DFT results

Compound	Space group	System	Theory	Result
LiRh2O4	P2/m	-	r²SCAN	shear modulus 43 GPa; Young's modulus 111 GPa
PtTlPb	P4/mbm	(210) surface	r2SCAN+rVV10	surface energy 0.74 J/m2
Ba$_{4}$BiAuGa$_{6}$Se$_{10}$S$_{6}$	Pm	-	r²SCAN	net magnetic moment 0.00 μB/atom
W3Ru3C	Fd-3m	-	r²SCAN	volume 13.4 Å³/atom